First-principles data

Q: What does r2SCAN+rVV10 give for the reaction SiH3* + H* → SiH2* + H2(g) (elimination from an adsorbed fragment; the group's H leaves with the other site's H, and its Si atom bonds to that site) at neighbouring atoms of two dimers in one row (Si-SiH3 and Si-H) on H/Si(001)-(2×1), H-covered everywhere but the reaction site (2.36 nm² cell)?
A: The transition-state interatomic distance of the H–H bond made in the reaction is 0.93 Å, the transition-state interatomic distance of the Si–Si bond made in the reaction is 2.93 Å, the R(Si-H) in the transition-state geometry, shorter of the two bonds broken is 1.75 Å, the TS bond length of the longer of the two Si–H bonds that are cleaved is 2.18 Å and the lower bound on the imaginary frequency of the transition state is 1174 cm⁻¹.

Q: What does RPBE give for Cl substituting for Si at the coincidence interface of B20 CoSi(001) with Ti(0001) (one solute atom per 1.15 nm², matched at 6:15 surface cells, rotated by 0°, Ti strained by 3.4% and -0.5%) (remark: not checked against measurements; an idealized interface, with no sites tried inside the Ti; the partner has distorted; a lower structure may exist; a lower, rearranged form isn't counted; the interface was relaxed in a higher electronic state; the solute relaxes over 1 Å off that site)?
A: The energy of the solute at its most stable segregation site minus that on a substitutional site in bulk CoSi is -3.25 eV.

Q: What does r2SCAN+rVV10 give for bis(ethylcyclopentadienyl)ruthenium adsorbed on a full inhibitor layer of pyrrole (bound by pyrrole → C4H4N* + ½ H2; 4.0 per nm²) on clean copper (111) surface (1.48 nm² cell)?
A: The closest H···N contact, H of the molecule to N of an inhibitor is 2.52 Å, the z-position of the precursor Ru relative to the top heavy atom of the undisturbed layer is 2.0 Å and the net charge of the adsorbed molecule by Bader charge analysis is 0.04 e.

Q: What does DFT-r2SCAN give for an O atom (bonded to 2 In and 2 Zn; 3.82 Å from the defect) at an O vacancy (charge +2; the missing O was bonded to 1 Ga and 2 Zn; nearest metals Zn at 2.4 Å, Zn at 2.5 Å, Ga at 2.7 Å, In at 2.9 Å and Ga at 3.4 Å) in In-Ga-Zn oxide (amorphous, 5:1:3 metal atomic ratio) (remark: not checked against measurements; a learned potential made the glass; without the cell's charged background, about 0.2 eV higher per unit of positive charge; with the core hole its sign may differ)?
A: The initial-state O 1s core-level binding energy shift relative to the O average in the defect-free film is 0.38 eV and the O 1s binding energy shift in the initial-state approximation, relative to the same atom without the defect is 0.11 eV.